amorphous InGaZnO4 of low density (5.53 g/cm³), Ga atom (bonded to 4 O; 2.54 Å from the defect) at interstitial H (charge -1; as H on metal; nearest metals Ga at 1.5 Å, Ga at 2.5 Å, Ga at 2.6 Å, Zn at 3.2 Å and Ga at 3.4 Å) by r²SCAN (remark: not checked against measurements; a learned potential made the glass; usually not the lowest form at this charge; includes a lasting rearrangement of the glass; without the cell's charged background, about 0.2 eV higher per unit of positive charge; with the core hole its sign may differ) → initial-state contribution to the Ga 1s binding energy shift from the average over Ga atoms in the defect-free film -0.49 eV, defect-induced initial-state shift in the Ga 1s binding energy of the same atom -0.28 eV